## Ni(111) at zero adsorbate coverage, etch step CHF3(g) → CHF2 (on 1 Ni) + F (on 3 Ni) (CHF3 breaking its C-F bond), 0.83 nm² cell
RPBE//r2SCAN+rVV10 results
remark: not checked against measurements
adsorption energy before reaction (negative if bound): 0.23 eV
reaction energy (from the separated reactants to the product): 0.75 eV

## amorphous In-Ga-Zn oxide (In:Ga:Zn = 1:3:2), O atom (bonded to 1 In and 2 Ga; 2.64 Å from the defect) at an O vacancy holding one H (charge -1; as H on metal; the missing O was bonded to 2 In, 1 Ga and 1 Zn; nearest metals Ga at 2.1 Å, In at 2.2 Å, Zn at 2.2 Å, In at 2.4 Å and Zn at 3.2 Å)
r²SCAN results
remark: not checked against measurements; a learned potential made the glass; it may ionize in a larger cell; metals trap two of the electrons, and in HSE06 such forms are almost never as stable as charge +1; without the cell's charged background, about 0.2 eV higher per unit of positive charge; with the core hole its sign may differ
initial-state O 1s binding-energy shift (relative to its element's mean in the defect-free film): 0.24 eV
initial-state O 1s binding-energy shift (relative to the same atom without the defect): 0.04 eV